{"compound": "Ca2PbZrO6", "space_group": "R-3", "method": "r2SCAN meta-GGA", "shear modulus of elasticity [GPa]": 55, "E [GPa]": 145}
{"compound": "Th3SbN3", "space_group": "C2/m", "method": "r2SCAN meta-GGA", "shear modulus of elasticity [GPa]": 48, "E [GPa]": 125}
{"compound": "Cs2Ag3Cu3Ge8Si6S24", "space_group": "R3", "method": "r2SCAN+rVV10", "shear modulus of elasticity [GPa]": 21, "E [GPa]": 55}
{"compound": "CaScMg7Sn", "space_group": "Amm2", "method": "r2SCAN meta-GGA", "shear modulus of elasticity [GPa]": 16, "E [GPa]": 43}
{"compound": "Sc4SnS3", "space_group": "Pnnm", "method": "r2SCAN meta-GGA", "shear modulus of elasticity [GPa]": 44, "E [GPa]": 114}
{"compound": "Sc2OsGa", "space_group": "Fm-3m", "method": "r2SCAN meta-GGA", "shear modulus of elasticity [GPa]": 55, "E [GPa]": 146}
{"compound": "Ni2Pd4Pt3", "space_group": "Cmmm", "method": "r2SCAN meta-GGA", "shear modulus of elasticity [GPa]": 79, "E [GPa]": 212}
{"compound": "Sc3CoSb2", "space_group": "Pnma", "method": "r2SCAN meta-GGA", "shear modulus of elasticity [GPa]": 41, "E [GPa]": 104}
{"compound": "ordered Hg0.5Zn0.5Se0.5S0.5", "space_group": "R3m", "method": "r2SCAN+rVV10", "shear modulus of elasticity [GPa]": 20, "E [GPa]": 54}
{"compound": "Nb6ZnC3Sb2", "space_group": "Cmcm", "method": "r2SCAN meta-GGA", "shear modulus of elasticity [GPa]": 88, "E [GPa]": 227}
{"compound": "PbGeO4", "space_group": "I41/a", "method": "r2SCAN meta-GGA", "shear modulus of elasticity [GPa]": 48, "E [GPa]": 132}
{"compound": "Sn2RuTe2", "space_group": "P21", "method": "r2SCAN+rVV10", "shear modulus of elasticity [GPa]": 41, "E [GPa]": 103}
{"compound": "(C16H17ONSe)(C16H17O2N)", "space_group": "P1", "method": "r2SCAN+D4", "shear modulus of elasticity [GPa]": 4, "E [GPa]": 10}
{"compound": "silicon dioxide", "space_group": "Ia-3d", "method": "r2SCAN meta-GGA", "shear modulus of elasticity [GPa]": 30, "E [GPa]": 81, "measured": "SiO2 (amorphous, fused quartz): Young's modulus = 73 GPa; SiO2 (amorphous, vitreous): shear modulus = 31 GPa (298 K)"}
{"compound": "Mo2Pd", "space_group": "C2/m", "method": "r2SCAN meta-GGA", "shear modulus of elasticity [GPa]": 82, "E [GPa]": 219}
{"compound": "La3Ni2Cu9", "space_group": "Immm", "method": "r2SCAN meta-GGA", "shear modulus of elasticity [GPa]": 32, "E [GPa]": 85}
{"compound": "Ba2Zn2As2O", "space_group": "P-4m2", "method": "r2SCAN+rVV10", "shear modulus of elasticity [GPa]": 30, "E [GPa]": 76}
{"compound": "Y2NiSi3", "space_group": "Fddd", "method": "r2SCAN meta-GGA", "shear modulus of elasticity [GPa]": 80, "E [GPa]": 194}
{"compound": "Ba2Y2O5", "space_group": "Ima2", "method": "r2SCAN meta-GGA", "shear modulus of elasticity [GPa]": 42, "E [GPa]": 110}
{"compound": "V4O9", "space_group": "Pbcn", "method": "r2SCAN+U", "shear modulus of elasticity [GPa]": 33, "E [GPa]": 77}
{"compound": "Zr3Si4Se", "space_group": "I-4m2", "method": "r2SCAN meta-GGA", "shear modulus of elasticity [GPa]": 90, "E [GPa]": 218}
{"compound": "Zn6Ni23FeO30", "space_group": "Cm", "method": "r2SCAN+U", "shear modulus of elasticity [GPa]": 98, "E [GPa]": 254}
{"compound": "titania", "space_group": "Pmmm", "method": "r2SCAN meta-GGA", "shear modulus of elasticity [GPa]": 89, "E [GPa]": 228, "measured": "TiO2 (phase not stated): shear modulus = 111 GPa, Young's modulus = 283 GPa (298 K, isotropic average from single-crystal elastic constants)"}
{"compound": "NaW3C2N2", "space_group": "P63/mmc", "method": "r2SCAN meta-GGA", "shear modulus of elasticity [GPa]": 163, "E [GPa]": 401}